Calculated properties

1. Tl2GeF6(110) [Fm-3m], 9.0 Å film: HSE06 hybrid DFT (remark: doubtful: it includes the strain energy of another functional's geometry) γ_surf 0.1 J/m^2
2. Ni7Fe2(0001) [P-31m], 18.1 Å film: r²SCAN+rVV10 (remark: doubtful: it includes the strain energy of another functional's geometry) γ_surf 2.3 J/m^2
3. PdPt2Ca4(10-11) [R-3m], 8.3 Å film: HSE06 hybrid DFT (remark: doubtful: it includes the strain energy of another functional's geometry) γ_surf 0.8 J/m^2
4. InNb8(100) [I4/mmm], 14.7 Å film: PET-OMAD-S (machine-learned potential) γ_surf 2.5 J/m^2
5. In2Ag2GeO6(110) [C2/m], 9.4 Å film: r2SCAN meta-GGA γ_surf 1.1 J/m^2
6. ZnCaBaP2(100) [Cmc21], 6.3 Å film: PET-OMat-S (machine-learned potential) γ_surf 0.8 J/m^2
7. LaSc2Ni [P4/mmm], (110) surface, 9.2 Å film: SevenNet-l3i5 (machine-learned potential) γ_surf 0.6 J/m^2
8. MgGaAs [C2], (100) surface, 11.1 Å film: r2SCAN meta-GGA γ_surf 0.5 J/m^2
9. WYO4(010) [C2/c], 5.5 Å film: SG4 (remark: doubtful: it includes the strain energy of another functional's geometry) γ_surf 0.7 J/m^2
10. InAlNSb [P3m1], (11-20) surface, 7.8 Å film: vdW-DF-cx γ_surf 0.4 J/m^2
11. CaSrBa2(110) [P4mm], 13.5 Å film: r²SCAN+D3(BJ)-ATM+SOC (remark: doubtful: it includes the strain energy of another functional's geometry) γ_surf 0.4 J/m^2
12. AuZr8(101) [I4/mmm], 11.6 Å film: r2SCAN meta-GGA γ_surf 1.7 J/m^2
13. RbNa2TaSe4 [I-42m], (100) surface, 15.1 Å film: r2SCAN meta-GGA γ_surf 0.2 J/m^2
14. BaGa2Si2 [Cmcm], (100) surface, 8.5 Å film: SevenNet-l3i5 (machine-learned potential) γ_surf 0.5 J/m^2
15. Zn3AuMg4(10-10) [R-3m], 5.3 Å film: HSE06 hybrid DFT (remark: doubtful: it includes the strain energy of another functional's geometry) γ_surf 0.7 J/m^2
16. ZnAg2F5(001) [Cmcm], 5.3 Å film: r2SCAN meta-GGA γ_surf 0.3 J/m^2
17. Pt2Nb(110) [I4/mmm], 9.6 Å film: HSE06 hybrid DFT (remark: doubtful: it includes the strain energy of another functional's geometry) γ_surf 1.9 J/m^2
18. Hf4SbAsP2(11-20) [P-6m2], 3.7 Å film: HSE06 hybrid DFT (remark: doubtful: it includes the strain energy of another functional's geometry) γ_surf 1.2 J/m^2
19. CePdP [P63/mmc], (11-20) surface, 8.3 Å film: PET-OMat-S (machine-learned potential) γ_surf 1.1 J/m^2
20. InAg(10-10) [P6/mmm], 18.1 Å film: PET-OMat-S (machine-learned potential) γ_surf 0.4 J/m^2
21. Ir3RuLa2(10-10) [P63/mmc], 9.4 Å film: r2SCAN meta-GGA γ_surf 1.6 J/m^2
22. Rb2VCl3F [Immm], (100) surface, 4.2 Å film: AM05 (remark: not the ground state; doubtful: it includes the strain energy of another functional's geometry) γ_surf 0.3 J/m^2
23. Ga2Fe3(11-20) [R-3m], 6.1 Å film: HSE06 hybrid DFT (remark: doubtful: it includes the strain energy of another functional's geometry) γ_surf 1.3 J/m^2
24. Zn4CdS5(100) [Imm2], 7.7 Å film: Stillinger-Weber (force field) γ_surf 1.1 J/m^2
25. Ir2Nb(001) [I41/amd], 12.0 Å film: PET-OMat-S (machine-learned potential) γ_surf 2.8 J/m^2
26. PtRh2Ir(11-20) [R-3m], 6.8 Å film: DFT (PBEsol) γ_surf 2.8 J/m^2
27. GaB2P2Sb(11-20) [P3m1], 9.0 Å film: HSE06 hybrid DFT (remark: doubtful: it includes the strain energy of another functional's geometry) γ_surf 0.8 J/m^2
28. PtFe3(0001) [R-3m], 3.4 Å film: r2SCAN meta-GGA (remark: doubtful: it includes the strain energy of another functional's geometry) γ_surf 2.1 J/m^2
29. RuFeRhGa [F-43m], (110) surface, 6.3 Å film: SevenNet-0 (machine-learned potential) γ_surf 1.8 J/m^2
30. Ru5NbTi4(110) [P4/mmm], 8.7 Å film: DFT (PBEsol) γ_surf 2.7 J/m^2
31. Rb2TeO2F4 [C2/m], (110) surface, 15.6 Å film: SevenNet-l3i5 (machine-learned potential) γ_surf 0.2 J/m^2
32. Ag2Pd5Zr(100) [I4/mmm], 6.0 Å film: HSE12 (remark: doubtful: it includes the strain energy of another functional's geometry) γ_surf 1.5 J/m^2